{"compound": "Au3Sb2", "space_group": "Ibam", "system": "Sn substituting for Sb, 1 in 12", "method": "SOGGA11", "D(E) averaged from about 0.4 eV below to about 0.4 eV above E_F [states/eV per atom]": 0.396}
{"compound": "Hf3AuN", "space_group": "Pm-3m", "method": "MVS", "D(E) averaged from about 0.4 eV below to about 0.4 eV above E_F [states/eV per atom]": 0.481}
{"compound": "Ti8Ru3Pd", "space_group": "P4/mmm", "system": "neutral Ru vacancy (site 2 of 2), 48-atom cell", "method": "r2SCAN", "D(E) averaged from about 0.4 eV below to about 0.4 eV above E_F [states/eV per atom]": 0.866}
{"compound": "HfTiAsP", "space_group": "P-6m2", "method": "HSE06", "D(E) averaged from about 0.4 eV below to about 0.4 eV above E_F [states/eV per atom]": 0.261}
{"compound": "Ba3Zr2TaO9", "space_group": "P-3m1", "system": "substitutional Hf on the Zr site (Hf_Zr), 1-in-4 replacement", "method": "PBEsol", "D(E) averaged from about 0.4 eV below to about 0.4 eV above E_F [states/eV per atom]": 0.181}
{"compound": "CaLaCo4P4", "space_group": "P4/mmm", "system": "neutral B in an interstitial position (B_i), 40-site supercell", "method": "HSE06", "D(E) averaged from about 0.4 eV below to about 0.4 eV above E_F [states/eV per atom]": 0.339, "degree of spin polarisation around E_F [%]": -1.17, "net spin magnetisation per cell [μB]": 15.03, "largest local spin magnetic moment μ_spin [μB]": 1.083}
{"compound": "Ti2Zr2Se7Te", "space_group": "Pm", "method": "r2SCAN", "D(E) averaged from about 0.4 eV below to about 0.4 eV above E_F [states/eV per atom]": 0.243}
{"compound": "TaReS4", "space_group": "P-1", "system": "substitutional Cl on the S site (Cl_S) (site 3 of 4), 1-in-24 replacement", "method": "rVV10", "D(E) averaged from about 0.4 eV below to about 0.4 eV above E_F [states/eV per atom]": 0.289}
{"compound": "Y2IrRh", "space_group": "P4/mmm", "system": "Fe substituting for Rh, 1 in 8", "method": "PBEsol", "D(E) averaged from about 0.4 eV below to about 0.4 eV above E_F [states/eV per atom]": 0.505, "degree of spin polarisation around E_F [%]": -14.18, "net spin magnetisation per cell [μB]": 0.775, "largest local spin magnetic moment μ_spin [μB]": 1.311}
{"compound": "BaPtP2", "space_group": "P2/m", "system": "neutral Pt on the P site (Pt_P), 32-site supercell", "method": "PBEsol", "D(E) averaged from about 0.4 eV below to about 0.4 eV above E_F [states/eV per atom]": 0.223}
{"compound": "Pb2UCoO6", "space_group": "Fm-3m", "method": "PBEsol+SOC", "remark": "doubtful", "D(E) averaged from about 0.4 eV below to about 0.4 eV above E_F [states/eV per atom]": 0.538, "largest local spin magnetic moment μ_spin [μB]": 0.466, "maximum on-site orbital magnetic moment (absolute value) [μB]": 0.400}
{"compound": "Mn2Co4Au2N", "space_group": "I4/mmm", "method": "PBEsol", "D(E) averaged from about 0.4 eV below to about 0.4 eV above E_F [states/eV per atom]": 0.866, "degree of spin polarisation around E_F [%]": -14.48, "largest local spin magnetic moment μ_spin [μB]": 2.608}
{"compound": "Nb3Te", "space_group": "Pm-3n", "method": "rMS-RPBEl", "D(E) averaged from about 0.4 eV below to about 0.4 eV above E_F [states/eV per atom]": 0.530}
{"compound": "γ′-TiCo3", "system": "substitutional Sn on the Co site (Sn_Co), 1-in-24 replacement", "method": "PBEsol", "D(E) averaged from about 0.4 eV below to about 0.4 eV above E_F [states/eV per atom]": 1.245, "degree of spin polarisation around E_F [%]": -20.28, "largest local spin magnetic moment μ_spin [μB]": 0.705}
{"compound": "V2Ru3Fe3", "space_group": "R3m", "system": "substitutional Cr on the vanadium site (Cr_V) (14-fold site), 1-in-8 replacement", "method": "optPBE-vdW", "remark": "doubtful", "D(E) averaged from about 0.4 eV below to about 0.4 eV above E_F [states/eV per atom]": 0.927, "degree of spin polarisation around E_F [%]": -12.31, "net spin magnetisation per cell [μB]": 33.93, "largest local spin magnetic moment μ_spin [μB]": 2.786}
{"compound": "VB3", "space_group": "C2/m", "system": "substitutional Ga on the B site (Ga_B) (4-fold site), 1-in-18 replacement", "method": "r2SCAN+D3(BJ)-ATM", "D(E) averaged from about 0.4 eV below to about 0.4 eV above E_F [states/eV per atom]": 0.192}